Crystal & Space group & System & Method & Remark & Average electron effective mass [m0] \\
\hline
γ-PdCl₂ & No. 14 & - & rev-vdW-DF2 & - & 0.62 \\
As1 S1 Si1 & No. 2 & - & r2SCAN+D3(BJ) & - & 0.65 \\
Ir1 K1 S2 & No. 166 & - & DFT (r2SCAN) & - & 0.42 \\
Br6 Ge1 Rb1 Sc1 & No. 149 & - & DFT-PBEsol & doubtful & 7.29 \\
ordered FrNa₀.₇₅Li₀.₂₅Te & No. 121 & - & DFT-PBEsol & - & 0.18 \\
ordered Sr₃.₅Ca₀.₅NiS₆ & No. 155 & - & DFT (r2SCAN) & - & 0.70 \\
Br2 Cd1 Cl4 Rb1 Sb1 & No. 5 & - & DFT (r2SCAN) & doubtful & 1.31 \\
RbVCl6 & C2/m & - & hybrid DFT (HSE06) & doubtful & 2.17 \\
Bi1 Br3 La2 O6 Sn3 & No. 8 & - & DFT (r2SCAN) & doubtful & 0.96 \\
ordered Sn₀.₂₅Ge₀.₅Si₀.₂₅S₂ & No. 81 & - & DFT (r2SCAN) & - & 0.96 \\
ordered W₀.₄Mo₀.₆S₁.₂Se₀.₈ & No. 8 & - & EV93 & doubtful & 0.78 \\
Hf1 S2 & No. 166 & two-dimensional crystal, 1L & DFT (LDA) & - & 0.41 \\